We ran PET-MAD-S 1.6 (machine-learned potential) on Al2PSb in P-4m2 and found that its volume is 25 Å³/atom. When CoNiGeSi in P2₁, No. 4 is calculated with MACE-MPA-0 (machine-learned potential), the volume is 12 Å³/atom. When KLiNb₂O₆ in R3, No. 146 is calculated with r²SCAN, the volume is 13 Å³/atom. We ran GGA-PBE on In₂Ga₂PSb₃ in C2, No. 5 and found that its volume is 30 Å³/atom.